{"formula": "LiBaGe2", "sg": "P4/mmm", "xc": "a learned potential, on a structure that the potential relaxed and DFT didn't", "MLIP-relaxed volume (no DFT relaxation) [Å^3/atom]": 30.75, "MLFF formation energy E_form of the MLFF-optimised structure without DFT re-optimisation [eV/atom]": -0.216, "MLP-predicted formation energy with respect to competing phases for a structure relaxed by the MLP only, without DFT [meV atom⁻¹]": 366}
{"formula": "GaBe8Zn3Te12", "sg": "P1", "xc": "r2SCANh", "ΔH_f [eV/atom]": -0.5}
{"formula": "HgCuTi2", "sg": "P4mm", "xc": "r2SCAN meta-GGA", "magnetic moment per atom [μ_B/atom]": 0.0}
{"formula": "LaCu3O4", "sg": "Pm-3n", "xc": "r2SCAN meta-GGA", "ΔH_f [eV/atom]": -1.6}
{"formula": "Be12MgC5N2", "sg": "R-3m", "case": "Li_Be defect", "xc": "a hydrogen-like model (on r2SCAN+rVV10's band mass)", "remark": "a hydrogen-like estimate", "acceptor charge transition level referenced to the VBM [eV]": 0.06, "ionisation energy of the defect's deepest level with respect to the closer band edge [eV]": 0.06}
{"formula": "Hf6CsSi6Sb4Te2", "sg": "Cmcm", "xc": "r2SCAN+rVV10", "ρ [g/cm^3]": 7.44, "energy above the lowest-energy combination of other phases [meV atom⁻¹]": 65, "crystal binding energy relative to isolated atoms [eV/atom]": 5.18, "DOS at E_F [per eV per atom]": 0.27}
{"formula": "Cd3ThP2Se2", "sg": "R3m", "xc": "r2SCAN+rVV10", "bulk modulus K [GPa]": 64}
{"formula": "Co3Fe2TaSb3", "sg": "Imm2", "xc": "r2SCAN meta-GGA", "maximum local magnetic moment [μB]": 3.27, "magnetic polarization J [T]": 0.70, "abs(P(E_F)) [%]": 100, "energy advantage of parallel spin alignment over the best alternative arrangement [meV per magnetic atom]": 67}
{"formula": "Ti9B4C7", "sg": "R-3m", "xc": "r2SCAN meta-GGA", "ρ [g/cm^3]": 4.80, "energy above the lowest-energy combination of other phases [meV atom⁻¹]": 11, "crystal binding energy relative to isolated atoms [eV/atom]": 7.02, "DOS at E_F [per eV per atom]": 0.24}
{"formula": "Al6Be2Os3Y", "sg": "P6/mmm", "xc": "r2SCAN meta-GGA", "cell volume per atom [Å^3/atom]": 14}
{"formula": "MgK4O3", "sg": "P2_1", "xc": "r2SCAN+rVV10", "ΔH_f [eV/atom]": -1.6}
{"formula": "Al3AsS3", "sg": "Pmn2_1", "xc": "HSE06 hybrid DFT", "remark": "or more", "maximum effective mass of holes over all directions with the HSE06 hybrid functional [m₀]": 50}
{"formula": "Hf2B2O7", "sg": "P-1", "case": "H_i defect", "xc": "r2SCAN meta-GGA", "binding energy (BE) of one additional H atom [eV]": -2.13, "relaxation volume of one H interstitial [Å3]": 3.5, "change in total magnetization of the cell upon insertion of one H atom [μB]": 1}
{"formula": "Sn8Ni3", "sg": "P4/mmm", "xc": "r2SCAN meta-GGA", "ρ [g/cm^3]": 7.82, "crystal binding energy relative to isolated atoms [eV/atom]": 3.72, "DOS at E_F [per eV per atom]": 0.34}
{"formula": "ReW3N8", "sg": "P-6m2", "case": "(0001)-oriented surface", "xc": "r2SCAN meta-GGA", "vacuum work function [eV]": 7.1}
{"formula": "WCa3O6", "sg": "R3", "xc": "r2SCAN+U", "calculated direct band gap [eV]": 4.08}